Simulation summary

Na2HgSnSe4 (space group I-4), (100) surface, 13.5 Å film | AM05 (remark: doubtful: it includes the strain energy of another functional's geometry) | surface energy 0.20 J/m²
(001) PtZrSi₂ surface (space group Cmcm), 3.9 Å film | DFT (r2SCAN) | surface energy 1.63 J/m²